r²SCAN gives BiPt2O4 (space group I41/a) a bare plasma frequency ωpl of 2.49 eV, a r.m.s. Fermi speed of 3.20 ×10⁵ m/s, a ρ0λ product of 31.6 ×10⁻¹⁶ Ω m², a minimum plasma energy ħω_p of 0.63 eV, an ωp,max of 3.02 eV and a resistivity–mean free path product along the best axis of 22.6 ×10⁻¹⁶ Ω m².
r2SCAN with spin–orbit coupling gives C6H5Br3Se (space group C2/c) a magnitude of the valence-band spin splitting of 0.00 meV, a spin-splitting coefficient αVB of 0.00 eV Å, a conduction-band spin splitting of 0.00 meV and a coefficient α of the linear-in-k spin splitting in the conduction band of 0.00 eV Å.
r²SCAN gives Al7Cu2Sr3 (space group R-3m, rhombohedral) a bare plasma frequency ωpl of 4.49 eV, a r.m.s. Fermi speed of 6.54 ×10⁵ m/s, a ρ0λ product of 16.7 ×10⁻¹⁶ Ω m², a minimum plasma energy ħω_p of 3.89 eV, an ωp,max of 4.76 eV and a resistivity–mean free path product along the best axis of 15.4 ×10⁻¹⁶ Ω m².
r2SCAN+U gives MnO8Sn2Te (space group Cmmm, orthorhombic) a bulk modulus K of 186 GPa.